DFT results

TPSSh predicts that Pb2CdSSe2 [P-3m1] has a volume of 26.3 Å³ per atom.